r²SCAN predicts that a Ga atom (bonded to 4 O; 3.20 Å from the defect) at an O vacancy with one H 3.9 Å away (charge -1; as H on metal; the missing O was bonded to 1 Ga and 3 Zn; the metals nearest to the vacant site are Ga at 1.6 Å, Zn at 1.6 Å, Ga at 2.0 Å, Ga at 3.2 Å and Ga at 3.3 Å) in non-crystalline In–Ga–Zn oxide with [In]:[Ga]:[Zn] = 1:3:2 (remark: not checked against measurements; a learned potential made the glass; it may ionize in a larger cell; metals trap two of the electrons, and in HSE06 such forms are almost never as stable as charge +1; without the cell's charged background, about 0.2 eV higher per unit of positive charge; with the core hole its sign may differ) has an initial-state Ga 1s binding-energy shift (relative to its element's mean in the defect-free film) of -0.17 eV and an initial-state Ga 1s binding-energy shift (relative to the same atom without the defect) of -0.04 eV.
ωB97X-D3(BJ) predicts that the product complex of the gas-phase abstraction Al(CH3CH(CH3)O)(CH3)2 + O → Al(CH3CH(CH3)O)(CH2)(CH3) + OH (triplet state) has an entropy at 298 K and 1 bar relative to the separated reactants of -116.2 J/(mol K), a Al-O distance (additional bond between the two reactants) of 1.72 Å, a Al-O Mayer bond order (additional bond between the two reactants) of 1.17, a total Hirshfeld charge on the first reactant's atoms of 0.42 e and a net spin population on the first reactant's atoms of 1.96.